Calculations on tetragonal BaTiO3 [P4mm] with G0W0 with the Bethe-Salpeter equation (from r2SCAN) yield an energy of the lowest-lying direct excitonic state at the G₀W₀+BSE level of 3.69 eV and a calculated E_b of the optical-gap exciton of 0.32 eV.
Calculations on C3Ca2Mn2 [C2/m, No. 12] (double counting: fixed, bands: pbesol, kelvin: 600) with PBEsol+DMFT at 600 K with a fixed double counting yield a proportion of states on the magnetic ions at the poorer edge of the DMFT band gap, defined as 0 if the gap is absent or set by a broad band of 0.00 %.
Calculations on Fe2CoGa [F-43m] with r2SCAN meta-GGA yield an elastic shear modulus of 58 GPa and a tensile modulus of 156 GPa.
Calculations on V2Mn [I4/mmm] with r2SCAN meta-GGA yield a calculated bandgap of 0.00 eV.
Calculations on In3S16Sc2Ti6 [R3m, No. 160] (double counting: fixed, bands: pbesol, kelvin: 600) with PBEsol+DMFT at 600 K with a fixed double counting, paramagnetic yield a gap in the paramagnetic DMFT spectral function of 0.0 eV, a ratio of the DMFT effective mass to the band mass of 1.80, a DMFT Sommerfeld coefficient C_el/T per formula unit of 131.2 mJ/(mol K²), a largest dynamically screened local magnetic moment along a single axis in the paramagnetic phase (DMFT) of 0.78 μ_B and a maximum instantaneous local moment along a single axis (DMFT) of 1.62 μ_B.
With r2SCAN+U, we obtain for Cs4Cu5F24HfIn2 [P-1, No. 2] a maximum local moment m_max of 0.80 μ_B, a μ_0M_s of 0.02 T and an E(lowest non-FM order) − E(FM) of -19.9 meV per magnetic atom.
With r2SCAN meta-GGA, we obtain for Nd2PdBi [P21/c] (no spin) a cell volume per atom of 27.8 Å3/atom.
Calculations on As2HfNi [Pnnm, No. 58] with r2SCAN+rVV10 yield a formation energy per atom of -0.72 eV atom⁻¹.
Calculations on Br2FMo [C2/c, No. 15] with r2SCAN+U+rVV10 yield a net spin moment of 0.00 μ_B/atom.
With r2SCAN+rVV10, we obtain for CuPt4Sb3 [Pbam, No. 55] a formation energy per atom of -0.16 eV atom⁻¹.
With r2SCAN meta-GGA, we obtain for BCoZn [P6/mmm, No. 191] a formation energy per atom of 0.13 eV atom⁻¹.
With r2SCAN meta-GGA, we obtain for hexagonal tungsten bronze iron(III) fluoride an elastic shear modulus of 38 GPa and a tensile modulus of 79 GPa.
In the lab, MnS (amorphous) shows a formation enthalpy of -51.1 kcal/mol (298 K, precipitated). Calculations on MnS [P4/nmm] with HSE06 hybrid DFT yield a formation energy per atom of -1.09 eV atom⁻¹.
Calculations on NiO4Te [P2_1/c, No. 14] with PBE0 yield a formation energy per atom of -1.15 eV atom⁻¹.
With r2SCAN meta-GGA, we obtain for GeSi3 [P-6m2, No. 187] a volumetric mass density of 3.14 g/cc, an E_hull (compound itself excluded from the hull) of 21 meV per atom and an E_coh of 4.45 eV atom⁻¹.
With r2SCAN meta-GGA, we obtain for a (110) slab of AlCa3O12TbTi3 [Ia-3, No. 206] a surface energy of 1.33 J/m².